First-principles data

Task: estimate the r2SCAN+rVV10 result for the band of the antisymmetric N-C stretch of CH2 bonded to C and N (mixed with the rock of CH3 bonded to C; rock of CH2 bonded to C and N; one mode per cell) at the reacting site after the step O-SiMe3* + SiH2(NEt2)2 → O-SiH2(NEt2)* + SiMe3(NEt2) (earlier: SiMe3(NMe2) binds at O-H and loses NMe2 as HNMe2) on OH-terminated α-cristobalite SiO2(101) with 4.9 single Si-OH groups per nm² (cell area 1.6 nm²) (remark: such values missed their lab check in r2SCAN+rVV10; the product may have lower forms).
Answer: harmonic vibrational frequency 1168 1/cm